DFT results

1. Co2FeSi [Fm-3m], Mg substituting for Si, 1 in 8: PBEsol+DMFT largest lasting moment of a d shell in the paramagnet 2.550 μB, largest instantaneous moment of a d shell 2.755 μB
2. LaIrNi2 [R3m], (11-20) surface, 8.4 Å film: PBEsol+DMFT largest lasting moment of a d shell in the paramagnet 0.312 μB, largest instantaneous moment of a d shell 1.053 μB, mass enhancement of the quasiparticles 1.508
3. Ag₇PdAl [Imm2, orthorhombic]: PBEsol+DMFT largest lasting moment of a d shell in the paramagnet 0.012 μB, largest instantaneous moment of a d shell 0.582 μB, mass enhancement of the quasiparticles 1.003
4. Sc₉Al₃O₂ [P3̄m1, trigonal], Co atom occupying an Al lattice site (site 1 of 2), dopant: Co, 11.1%: PBEsol+DMFT largest lasting moment of a d shell in the paramagnet 0.408 μB, largest instantaneous moment of a d shell 1.588 μB